Computed values

transition-state theory on HSE06-D3(BJ)//r2SCAN+rVV10 (no better than guessing on published processes) run on wurtzite CoO(0001) with 5.7 bridging OH per nm² (a model of cobalt's native oxide) versus amorphous SiO2 with 4.1 OH per nm², initial uptake of MoCl5 after the inhibitor acetylacetone (enol) (100 Pa; a full layer wherever it stays), precursor pressure of 10 Pa (remark: r2SCAN+rVV10 missed its lab check on sticking probabilities; first steps on ideal surfaces, not a film's selectivity; one patch of a glass that a learned potential made; the slab has a lower form; this approach missed its lab check on selectivity; uptake on SiO2 may be too low; uptake on oxidised Co may be too high) finished: decades of uptake selectivity, oxidised Co over SiO2, at 250 °C = 0.3, decades of uptake selectivity, oxidised Co over SiO2, at 400 °C = 1.1, decades of uptake selectivity, oxidised Co over SiO2, at 550 °C = 1.6